r2SCAN predicts that a sheet of TiPS3 in R-3 (1 layer) (remark: doubtful) has a N(EF) of 0.250 states/eV per atom, a spin polarisation of the electronic states near the Fermi level of -87.42 % and a maximum local spin moment of 0.761 μB. PBEsol predicts that the (010) surface of Ga4PAsSb2 in Cm (6.2 Å film) has an ionization potential (IP) of 4.89 eV. PBEsol predicts that P substituting for Si (site 1 of 2) in TiSi2TaC4 in P3m1 (25% P) has an average DOS within approximately ±0.4 eV of the Fermi level of 0.358 states/eV per atom. PBEsol gives InGaNAs in P3m1 an average DOS within approximately ±0.4 eV of the Fermi level of 0.089 states/eV per atom.